Sc4Pt2PdAg [R-3m]; HSE06; electronic DOS in a window of about ±0.4 eV centered on the Fermi energy 0.496 states/eV per atom
TiNi4Al5 [P4/mmm]; r2SCAN; heat of formation -0.64 eV per atom
RhCu2Al4 [Cmmm], Cu_Rh (q = 0), 42-atom cell, from the pure elements; vdW-DF (remark: doubtful: it includes the strain energy of another functional's geometry); energy of formation 1.97 eV
ordered Cd0.25Zn0.75S0.5Se0.5 [Pm], S_Cd (q = 0), 32-atom cell, from the pure elements; r2SCAN+D3(BJ)-ATM; energy of formation 3.60 eV
ordered La4Ge2.5Sn0.5 [I-4], Sn_Ge (q = 0) (site 1 of 2), 28-atom cell, from the pure elements; r2SCAN; energy of formation 0.24 eV
VRuCoGa [F-43m], (110)-oriented surface, 4.1 Å film; WC; theoretical E_gap 0.00 eV
ordered Rb0.75K0.25Cl2 [P1]; r2SCAN (remark: doubtful: it includes the strain energy of another functional's geometry); mixing energy relative to KCl2 and RbCl2 in the C2/m structure 3.019 meV atom⁻¹
TaMoS3Se [Cm], two-dimensional crystal, 2 layers; HSE06+D3(BJ); theoretical E_gap 0.00 eV
Sc3Pt7Si4 [P-1], Hf_Sc (16-fold site), 1 in 6; HSE06; substitution energy 0.92 eV
monocalcium aluminate [P2_1/m], P_O (site 2 of 4), 3.12% P; HSE06; theoretical largest spacing between adjacent energy levels near the Fermi level 2.230 eV; theoretical energy gap between occupied and unoccupied states 2.172 eV; net spin magnetisation per cell 1 μ_B; maximum local spin moment 0.352 μ_B
Ti6CuTe2 [P-62m]; HISS; electronic DOS in a window of about ±0.2 eV centered on the Fermi energy 0.298 states/eV per atom
RbCdBiBrCl5 [P1]; r2SCAN; average volume per atom 34.2 Å³/atom